formula	symmetry	system	functional	remark	result
SnNbVS6	P3m1	P substituting for S (site 5 of 6), 16.7% P	r2SCAN+D3(BJ)	-	N(E) within ~0.4 eV of EF 0.352 states/eV per atom; spin polarization around the Fermi energy 60.18 %; net magnetic moment of the simulation cell (spin only) 1.048 μB; max. atomic spin moment ms 1.266 μB
Mo2 Ta3	I4/mmm	Pb at the Mo position, 1 of 10 replaced	r2SCAN+rVV10	-	N(E) within ~0.4 eV of EF 0.679 states/eV per atom
Ag1 Au1 Cu1 Mg3 Y3	P3	-	r2SCAN+D3(BJ)	-	N(E) within ~0.4 eV of EF 0.746 states/eV per atom
Ta4Nb4CN3	P3m1	-	DFT (PBEsol)	-	N(E) within ~0.4 eV of EF 0.391 states/eV per atom
Bi1 S1 Y1	P4/nmm	-	DFT (PBEsol)	doubtful	N(E) within ~0.4 eV of EF 0.151 states/eV per atom
Ra2HgAs2	P4/mbm	-	DFT (r2SCAN)	-	N(E) within ~0.4 eV of EF 0.429 states/eV per atom
Zr2TiNbN4	P4mm	neutral N vacancy (next to 1 Ti and 5 Zr), 32-atom cell	DFT (PBEsol)	-	N(E) within ~0.4 eV of EF 0.400 states/eV per atom
Cu2 Ru6 Ta1 Ti7	Cm	close dopant pair	DFT (r2SCAN)	-	N(E) within ~0.4 eV of EF 0.516 states/eV per atom; pairwise interaction energy ΔE_int (positive = repulsive) 0.051 eV
AgCu4	I4/mmm	Au substituting for Cu (next to 12 Cu), 1 in 20	vdW-DF3-opt2	-	N(E) within ~0.4 eV of EF 0.278 states/eV per atom
C5 Mo2 Si2 Ti1	P3m1	neutral C vacancy defect (site 1 of 5), 40-atom supercell	r2SCAN+SOC	-	N(E) within ~0.4 eV of EF 0.473 states/eV per atom
Ta2Mo2SSe6I	Cm	middle pair	r2SCAN+D3(BJ)	doubtful: the average over energy may be far from the value at the Fermi level itself, and can even change the other way	N(E) within ~0.4 eV of EF 0.346 states/eV per atom
Cr3 Ir1 V4	P4/mmm	Hf at the vanadium position, 1 of 16 replaced	hybrid DFT (HSE06)	-	N(E) within ~0.4 eV of EF 0.464 states/eV per atom
BaNb4O6	P4/mmm	Sr substituting for Ba, 1 in 4	SG4	-	N(E) within ~0.4 eV of EF 0.269 states/eV per atom
LaPt6Ge3Si	P-6m2	neutral Pt vacancy (4-fold site), 33-atom cell	TM	-	N(E) within ~0.4 eV of EF 0.403 states/eV per atom
C3 Hf3 N3 Sc2 Y1	Cm	-	DFT (r2SCAN)	-	N(E) within ~0.4 eV of EF 0.102 states/eV per atom; mixing energy relative to YSc2Hf3N6 and YSc2Hf3C6 in the C2/m structure -122.2 meV atom⁻¹
Ag2 Pd5	C2/c	Pb at the Ag position, x_Pb = 25%	r2SCAN+SOC	-	N(E) within ~0.4 eV of EF 0.930 states/eV per atom
Ni2 Sc5 Sn1	Fmmm	-	MS1	-	N(E) within ~0.4 eV of EF 1.101 states/eV per atom
Nb1 V7 W6	Pm	-	DFT (PBEsol)	-	N(E) within ~0.4 eV of EF 0.975 states/eV per atom; mixing energy relative to V4W3 and Nb4W3 in the R-3m structure 13.04 meV atom⁻¹
Ag2 O7 P2	C2/m	-	DFT (r2SCAN)	-	N(E) within ~0.4 eV of EF 0.296 states/eV per atom
N2 Y1 Zr1	R-3m	Ti at the Zr position, 1 of 7 replaced	WC	-	N(E) within ~0.4 eV of EF 0.247 states/eV per atom
Fe1 Hf1 Mg1 Sc1	P4mm	neutral Mg vacancy defect, 32-atom supercell	DFT (r2SCAN)	-	N(E) within ~0.4 eV of EF 0.662 states/eV per atom; spin polarization around the Fermi energy 13.19 %; net magnetic moment of the simulation cell (spin only) 5.643 μB; max. atomic spin moment ms 1.419 μB
ordered Ba0.75Sr0.25Mg2	P3m1	La at the Ba position (next to 3 Ba, 12 Mg and 1 Sr), 1 of 9 replaced	DFT (PBEsol)	-	N(E) within ~0.4 eV of EF 0.847 states/eV per atom
Cu2 Sb2 Se5	-	free-standing 2D crystal	HISS	-	N(E) within ~0.4 eV of EF 0.441 states/eV per atom
Al1 As3 Ga5 N3	P31m	-	DFT (PBEsol)	-	N(E) within ~0.4 eV of EF 0.150 states/eV per atom
ordered Ta0.75Nb0.25PtSi	Pm	-	DFT (r2SCAN)	-	N(E) within ~0.4 eV of EF 0.493 states/eV per atom; mixing energy relative to NbPtSi and TaPtSi in the Pnma structure -1.368 meV atom⁻¹
As5 Ca8 S1	I-4	neutral As vacancy defect (site 1 of 2), 28-atom supercell	DFT (r2SCAN)	-	N(E) within ~0.4 eV of EF 0.101 states/eV per atom
Cu1 S3 Se1 Sn2	R-3m	neutral S vacancy defect, 28-atom supercell	hybrid DFT (HSE06)	-	N(E) within ~0.4 eV of EF 0.181 states/eV per atom
Al5 Cu1 Zr2	Pbam	Hf at the Zr position, 1 of 8 replaced	MS-PBEl	-	N(E) within ~0.4 eV of EF 0.265 states/eV per atom
Ir3 S8	R-3	N at the S position (3-fold site), 1 of 24 replaced	MS-B86bl	-	N(E) within ~0.4 eV of EF 0.211 states/eV per atom
Sb3Se4	R-3m	neutral Sb vacancy (site 1 of 2), 49-atom cell	r2SCAN+D4	-	N(E) within ~0.4 eV of EF 0.299 states/eV per atom
Co2 Fe3 Mn1 Si2	P-4m2	-	DFT (PBEsol)	-	N(E) within ~0.4 eV of EF 0.622 states/eV per atom; spin polarization around the Fermi energy 46.99 %; max. atomic spin moment ms 2.601 μB; magnetocrystalline anisotropy energy E_MCA (positive favors an easy axis) -0.001 meV atom⁻¹; Ku -0.020 MJ/m³; M_orb for the most magnetic atomic species 0.013 μB
N3 Ti2 Zr1	P-3m1	neutral interstitial H, 48-atom supercell	DFT-LDA	-	N(E) within ~0.4 eV of EF 0.383 states/eV per atom